First-principles data

## ScZr2Bi (space group I-4)
r2SCAN results
ρ: 7.44 g/cm^3
energy relative to competing phases: 67 meV atom⁻¹
E_coh: 4.81 eV atom⁻¹
D(EF): 0.84 per eV per atom

## TiTaSb (space group I4/mmm)
r2SCAN results
ρ: 9.98 g/cm^3
energy relative to competing phases: 11 meV atom⁻¹
E_coh: 5.42 eV atom⁻¹
D(EF): 0.52 per eV per atom

## La5CoGa2 (space group Pbam)
r2SCAN+rVV10 results
ρ: 6.51 g/cm^3
energy relative to competing phases: 28 meV atom⁻¹
E_coh: 4.37 eV atom⁻¹
D(EF): 0.79 per eV per atom

## ScAlCO (space group P63mc)
r2SCAN results
ρ: 3.58 g/cm^3
energy relative to competing phases: -36 meV atom⁻¹
E_coh: 6.45 eV atom⁻¹

## Pd2InSe3 (space group P-3m1)
r2SCAN results
ρ: 7.38 g/cm^3
energy relative to competing phases: 54 meV atom⁻¹
E_coh: 3.49 eV atom⁻¹
D(EF): 0.39 per eV per atom

## GaAlSb2 (space group R3m)
r2SCAN+rVV10 results
ρ: 4.90 g/cm^3
energy relative to competing phases: 3 meV atom⁻¹
E_coh: 3.31 eV atom⁻¹

## In3GaSb4 (space group I-42m)
r2SCAN+rVV10 results
ρ: 5.67 g/cm^3
energy relative to competing phases: 5 meV atom⁻¹
E_coh: 2.97 eV atom⁻¹

## CaRu2SiC (space group Cmcm)
r2SCAN results
ρ: 6.21 g/cm^3
energy relative to competing phases: 4 meV atom⁻¹
E_coh: 5.85 eV atom⁻¹
D(EF): 0.66 per eV per atom

## TiTaNi6 (space group P-6m2)
r2SCAN results
ρ: 10.30 g/cm^3
energy relative to competing phases: 11 meV atom⁻¹
E_coh: 5.46 eV atom⁻¹
D(EF): 0.43 per eV per atom

## HoScO3 (space group Pnma)
r2SCAN+rVV10 results
ρ: 7.14 g/cm^3
energy relative to competing phases: 7 meV atom⁻¹

## wurtzite BeO (space group P63mc)
r2SCAN results
ρ: 3.02 g/cm^3
energy relative to competing phases: -2959 meV atom⁻¹
E_coh: 6.28 eV atom⁻¹
lab value: density 3.02 g/cm³ (theoretical density), cohesive energy 280.55 kcal/mol (single crystal, atomization enthalpy at 298.15 K)

## Tb2Sn2O7 (space group Fd-3m)
r2SCANh results
ρ: 7.90 g/cm^3
energy relative to competing phases: -84 meV atom⁻¹

## Y5Al2Te2 (space group Cmce)
r2SCAN results
ρ: 5.07 g/cm^3
energy relative to competing phases: -16 meV atom⁻¹
E_coh: 4.55 eV atom⁻¹
D(EF): 0.50 per eV per atom

## Cs4NbO4 (space group I-4)
rev-vdW-DF2 results
ρ: 3.80 g/cm^3
energy relative to competing phases: 84 meV atom⁻¹
D(EF): 0.27 per eV per atom

## Sc3SbTe2 (space group C2/c)
r2SCAN results
ρ: 5.55 g/cm^3
energy relative to competing phases: 42 meV atom⁻¹
E_coh: 4.45 eV atom⁻¹
D(EF): 0.58 per eV per atom

## Li6Au (space group Cmcm)
r2SCAN results
ρ: 3.04 g/cm^3
energy relative to competing phases: 10 meV atom⁻¹
E_coh: 2.06 eV atom⁻¹
D(EF): 0.35 per eV per atom

## AuCu3-type ScIn3 (space group Pm-3m)
r2SCAN results
ρ: 7.14 g/cm^3
energy relative to competing phases: -18 meV atom⁻¹
E_coh: 3.20 eV atom⁻¹
D(EF): 0.52 per eV per atom

## HgAu2SnS4 (space group I-42m)
r2SCAN+rVV10 results
ρ: 7.29 g/cm^3
energy relative to competing phases: 172 meV atom⁻¹
E_coh: 3.13 eV atom⁻¹
D(EF): 0.02 per eV per atom

## spinel Fe2GeO4
r2SCAN results
ρ: 5.60 g/cm^3
energy relative to competing phases: 64 meV atom⁻¹
E_coh: 5.06 eV atom⁻¹
lab value: density 5.55 g/cm³ (spinel)

## GeSb3Se6 (space group R3)
vdW-DF-cx results
ρ: 5.54 g/cm^3
energy relative to competing phases: 118 meV atom⁻¹
D(EF): 0.41 per eV per atom

## ZnAl5O8 (space group F-43m)
r2SCAN results
ρ: 4.07 g/cm^3
energy relative to competing phases: 249 meV atom⁻¹
E_coh: 5.85 eV atom⁻¹
D(EF): 0.09 per eV per atom

## RbLaSe4 (space group P4/nbm)
r2SCAN+rVV10 results
ρ: 5.00 g/cm^3
energy relative to competing phases: 7 meV atom⁻¹
E_coh: 4.06 eV atom⁻¹

## SrSi2 (space group P6/mmm)
r2SCAN results
ρ: 3.50 g/cm^3
energy relative to competing phases: 66 meV atom⁻¹
E_coh: 4.07 eV atom⁻¹
D(EF): 0.57 per eV per atom
lab value: SrSi2 (phase not stated): density 3.35 g/cm³ (cubic)

## ZrIrGe (space group Pnma)
r2SCAN results
ρ: 11.75 g/cm^3
energy relative to competing phases: -96 meV atom⁻¹
E_coh: 6.53 eV atom⁻¹
D(EF): 0.58 per eV per atom